Simulation summary

We ran B3LYP on Ga2Cu2SeS3 (C2, no. 5) (remark: doubtful: it includes the strain energy of another functional's geometry) and found that its energy of mixing from CuGaSe2 and CuGaS2 in the I-42d structure is 6.262 meV/atom.